{"formula": "Hf2MnFe", "sg": "Fm-3m", "xc": "r2SCAN", "L*": 68, "colour parameter a*": 2, "b* value": -7, "C* (CIELAB color)": 7}
{"formula": "Cu2Co3Mn3O16", "sg": "Cm", "xc": "r2SCAN+U", "calculated smallest direct gap [eV]": 0.55}
{"formula": "Sr3NdTi4O12", "sg": "Pm", "xc": "r2SCAN+U", "net non-4f magnetic moment [μB per formula unit]": 1, "μ₀M (excl. 4f moments) [T]": 0.049, "percent spin polarization at the Fermi level excluding 4f moments": 91}
{"formula": "SmCd2", "sg": "P6/mmm", "xc": "r2SCAN", "⟨q_Bader⟩(Sm) [e]": 1.35, "⟨q_Bader⟩(Cd) [e]": -0.68}